trigonal ordered CdSe0.5Te0.5 (space group P3m1), (11-20) surface plane, 6.7 Å film
functional: HSE06@PBE
electron affinity: 3.60 eV

WTe2 (space group Pmn21), sheet, 1 layer
functional: PW91
density of states within about 0.2 eV of the Fermi level: 0.170 states/eV per atom

monoclinic AlGaInO6Sc (space group Cm)
functional: AM05
calculated band gap: 2.38 eV

B20 nickel monosilicide (space group P2_13), (110) surface plane, 9.5 Å film
functional: r²SCAN+rVV10
density of states within about 0.2 eV of the Fermi level: 0.372 states/eV per atom

soda niter (sodium nitrate), germanium atom occupying a nitrogen lattice site, 1 in 6
functional: DFT (PBE)
remark: doubtful: it includes the strain energy of another functional's geometry
substitution energy: 0.31 eV

TiO, (11-20) film, about 8 Å thick, with Si for the outermost Ti
functional: DFT (PBEsol)
ionization energy: 4.18 eV

monoclinic ordered PbZrSe2.5S0.5 (space group Pm)
functional: rev-vdW-DF2
volume: 26.9 Å³/atom

rhombohedral GeO3Si (space group R-3)
functional: rev-vdW-DF2
hole mass (harmonic mean over directions): 0.592 m_e

cubic CeSn3 (space group Pm-3m), (111) surface plane, 10.9 Å film
functional: r²SCAN+D3(BJ)
work function: 3.81 eV

trigonal SSn3Te2 (space group P-3m1), neutral vacancy on the tin sublattice (next to 3 S and 3 Te), 24-atom cell
functional: LAK
calculated widest gap near the Fermi level: 0.436 eV
calculated gap between filled and empty levels: 0.000 eV

hexagonal Al3Ge (space group P6_3/mmc)
functional: PBE+D3(BJ)
formation energy: 0.10 eV/atom

tetragonal MoW2 (space group I4/mmm)
functional: r²SCAN+rVV10
density of states within about 0.4 eV of the Fermi level: 0.503 states/eV per atom